First-principles data

Compound & Symmetry & Case & Functional & Remark & Defect formation enthalpy ΔH$_f$ [eV] \\
\hline
Sn$_2$Mg$_2$As$_3$ & R3m, No. 160 & neutral magnesium monovacancy (3-fold site), 28-atom simulation cell, with respect to the elemental phases & PW91 & doubtful: it includes the strain energy of another functional's geometry & 1.20 \\
S-Al$_2$CuMg & - & neutral copper monovacancy, 32-atom simulation cell, with respect to the elemental phases & DFT-PBEsol & - & 1.29 \\
epsilon-InSe & - & neutral selenium antisite on the indium site (site 2 of 2), in-plane strain: +2% biaxial, plane: (0001), cell size: 32 atoms, μ_Se at the Se-rich limit & PBEsol+D3 & doubtful: it includes the strain energy of another functional's geometry & 1.26 \\
rock-salt YN & - & neutral lithium at an interstitial site, Y-rich case, periodic cell with 32 atoms & DFT (LDA) & doubtful: it includes the strain energy of another functional's geometry & 1.53 \\